DFT results

formula  space group  functional  volume [Å³ per atom]
cubic Ga2LiOs  Fm-3m  DFT-r2SCAN  13.7
cubic HfN2Sc  Fd-3m  DFT-r2SCAN  11.5
LuYTl2  Fm-3m  DFT-r2SCAN  26.3
Pb2DySbO6  R3  DFT-r2SCAN  14.6
Pt3InAl2  P6/mmm  DFT-r2SCAN  18.1
Ca2ScAsO6  I4/m  DFT-r2SCAN  11.2
tetragonal SSiTi  P4/nmm  DFT-r2SCAN  14.9
triclinic Ge2SbSe6Tl  P1  r²SCAN+rVV10  28.9